1. InNbO3 in R-3: r2SCAN calculated hydrostatic deformation potential of the gap (dE_g/dlnV) 6.42 eV, calculated hydrostatic deformation potential of the lowest direct gap (dE/d ln V) 6.07 eV
2. triclinic Ce2Te4O11Cl2 in P-1: r2SCAN calculated hydrostatic deformation potential of the gap (dE_g/dlnV) -1.01 eV, calculated hydrostatic deformation potential of the lowest direct gap (dE/d ln V) -1.07 eV
3. Ag2MgP2S6 in C2/c: r2SCAN calculated hydrostatic deformation potential of the gap (dE_g/dlnV) -0.91 eV, calculated hydrostatic deformation potential of the lowest direct gap (dE/d ln V) -0.94 eV
4. trigonal SnB2O3F2 in P31m: r2SCAN calculated hydrostatic deformation potential of the gap (dE_g/dlnV) -1.86 eV, calculated hydrostatic deformation potential of the lowest direct gap (dE/d ln V) -2.07 eV
5. ThOTe in P4/nmm: r2SCAN calculated hydrostatic deformation potential of the gap (dE_g/dlnV) 2.33 eV, calculated hydrostatic deformation potential of the lowest direct gap (dE/d ln V) 2.33 eV
6. triclinic AuPtF6 in P-1: r2SCAN calculated hydrostatic deformation potential of the gap (dE_g/dlnV) -0.82 eV, calculated hydrostatic deformation potential of the lowest direct gap (dE/d ln V) -0.94 eV, slope of ln(magnetic moment) vs. ln(volume) 0.11
7. triclinic AgTe2F9 in P-1: r2SCAN calculated hydrostatic deformation potential of the gap (dE_g/dlnV) 0.57 eV, calculated hydrostatic deformation potential of the lowest direct gap (dE/d ln V) 0.18 eV
8. monoclinic CrInS2 in Cm: r2SCAN calculated hydrostatic deformation potential of the gap (dE_g/dlnV) 2.65 eV, calculated hydrostatic deformation potential of the lowest direct gap (dE/d ln V) 3.09 eV, slope of ln(magnetic moment) vs. ln(volume) 0.11